YZnGa₅ (space group P4/mmm), neutral Y self-interstitial, 28-atom cell by DFT (r2SCAN) => largest host-atom relaxation distance 0.889 Å
Ta₅RhPt₄ (space group P4/mmm), (101) facet, 5.5 Å film by DFT (PBEsol) => workfunction 4.72 eV
InPS₃Se (space group P1) by DD-PBE0 => calculated width of the largest electronic gap close to EF 3.468 eV, calculated energy separation between the highest filled and lowest empty states 3.468 eV
Sc3CoIn (space group P63/mmc), Ni substituting for Co, 1 in 6 by DFT (r2SCAN) => lattice parameter a 6.915 Å, c lattice constant 5.067 Å, ⟨d⟩ from the doped site to its 8 NNs 2.507 Å, relative change in mean atomic volume 0.255 %
SrRhGe₃ (space group I4mm), (100) facet, 8.8 Å film by MGGAC => mean density of states in a window of roughly ±0.2 eV centred on EF 0.520 states/eV per atom
Ca₂MgPt₂ (space group Immm), (100) facet, 4.3 Å film by r2SCAN+rVV10+SOC => workfunction 3.30 eV
SnSi₄CGe₄ (space group P1) by WC (remark: doubtful: it includes the strain energy of another functional's geometry) => heat of formation 0.12 eV/atom
In₄NPAs₂ (space group P4̄2m), neutral In vacancy, 32-atom cell, from the pure elements by DFT (PBEsol) => ΔEf 2.91 eV